Computed values

Task: estimate the r2SCAN result for Mg₃InSn₂ (space group C2/c).
Answer: L* 90, colour parameter a* -1, b* (CIELAB color) -1 and C* 1

Task: estimate the r2SCAN result for LaScSn6 (space group P4/mmm).
Answer: magnitude of the Sc quadrupole coupling constant 3.49 MHz and highest Sc NQR frequency 0.748 MHz

Q: What does r2SCAN give for MgZrPt2Bi2 (space group I-42d)?
A: The Re(ε) at 633 nm is 18 and the imaginary permittivity ε″ at 633 nm is 19.

Q: What does r2SCAN+rVV10 shifted to the HSE06 gap give for C₇H₁₀O₅ (space group P2₁)?
A: The zero-frequency electronic refractive index is 1.60, the ion-clamped dielectric constant is 2.56, the refractive index at 589 nm is 1.61, the optical anisotropy Δn in the long-wavelength limit is 0.028, the 589 nm birefringence is 0.030 and the νd is 70.